DFT results

Q: What does RPBE//rev-vdW-DF2 give for splitting of CH₂C(CH₂)CO* into co-products CH₂CCH₂* and CO* on the (0001) face of ruthenium?
A: The activation energy (E_a) relative to the adsorbed reactant state is 0.20 eV.

Task: estimate the optB88-vdW//rev-vdW-DF2 result for BHCl₂* → BHCl* + Cl* on Rh(211) (remark: the same calculation in rev-vdW-DF2 missed its lab check).
Answer: activation energy (E_a) relative to the adsorbed reactant state 0.17 eV and transition-state energy referenced to the vapour-phase reactant -1.79 eV

Task: estimate the RPBE//rev-vdW-DF2 result for AlH(CH₃)F* dissociation to Al(CH₃)F* + H* on the (110) face of the γ phase of TiAl, Al-terminated.
Answer: activation energy (E_a) relative to the adsorbed reactant state 0.02 eV and transition-state energy referenced to the vapour-phase reactant -1.23 eV

Task: estimate the r2SCAN+rVV10//rev-vdW-DF2 result for CH₃O* dissociation to CH₃* + O* on Si-terminated IrSi(011) (cell axes ordered b < a < c) (remark: the same calculation in rev-vdW-DF2 missed its lab check).
Answer: activation energy (E_a) relative to the adsorbed reactant state 2.34 eV

Q: What does rev-vdW-DF2 give for the reaction Ti(N(CH3)2)2(NH)Cl2* → Ti(N(CH3)2)2(HCl)NCl* on N/Ti-terminated TiN(100) (remark: this method missed its lab check)?
A: The activation energy (E_a) relative to the adsorbed reactant state is 1.84 eV.

Task: estimate the RPBE//rev-vdW-DF2 result for SiHCl* → SiCl* + H* on Cu(111).
Answer: activation energy (E_a) relative to the adsorbed reactant state 0.25 eV

Q: What does optB88-vdW//rev-vdW-DF2 give for the decomposition of adsorbed Al(N(CH₃)₂)I2 to adsorbed AlI₂ and N(CH₃)₂ on aluminum-terminated Al₃Ti(110) (remark: the same calculation in rev-vdW-DF2 missed its lab check)?
A: The activation energy (E_a) relative to the adsorbed reactant state is 0.85 eV and the transition-state energy referenced to the vapour-phase reactant is -1.85 eV.

Q: What does r2SCAN+rVV10//rev-vdW-DF2 give for CCHCO* → CCHC* + O* on Ir(211) (remark: the same calculation in rev-vdW-DF2 missed its lab check)?
A: The activation energy (E_a) relative to the adsorbed reactant state is 1.61 eV.

Task: estimate the RPBE//rev-vdW-DF2 result for Nb(CH₃)₂Cl(a) → Nb(CH₃)Cl(a) + CH₃(a) at the Si-terminated NbSi₂(101̄2) surface (remark: the surface itself rearranges).
Answer: activation energy (E_a) relative to the adsorbed reactant state 0.38 eV

Task: estimate the rev-vdW-DF2 result for the reaction CH2C* → CHC* + H* on Al-terminated θ-CuAl2(001) (remark: this method missed its lab check).
Answer: activation energy (E_a) relative to the adsorbed reactant state 1.43 eV

Q: What does r2SCAN+rVV10//rev-vdW-DF2 give for the reaction Al(Me-amd)Cl* → Al(Me-amd)* + Cl* on Al/Ir-terminated IrAl(110) (Me-amd: N,N'-dimethylacetamidinate) (remark: the same calculation in rev-vdW-DF2 missed its lab check)?
A: The activation energy (E_a) relative to the adsorbed reactant state is 0.67 eV.

Q: What does rev-vdW-DF2 give for the reaction CH* → C* + H* on N-terminated ε-TaN(10-11) (remark: this method missed its lab check)?
A: The activation energy (E_a) relative to the adsorbed reactant state is 1.90 eV.